Within the study of adsorption in HSE06 (starting from r²SCAN's structures), the (31-2) surface of Ti3Ta2C4 (C2/m) is found to have a HSE06 adsorption energy of CO of -2.572 eV. Within DFT (r2SCAN), Sr₇Cu₁₆TiO₂₄ (Cm, No. 8) is found to have a crystal density of 5.52 g/cm³, an energy relative to competing phases of 107 meV per atom and a cohesive energy of 4.59 eV atom⁻¹.